compound  case  functional  remark  length of the new O-Hf bond in the product [Å]
HfF4 (100) surface  ligand transfer F* + CH3COOH → CH3COO* + HF, which hands CH3COO to a top Hf atom (originally bonded to 6 F), surface unit cell of 1.52 nm²  r2SCAN+rVV10  the product has a lower form  2.17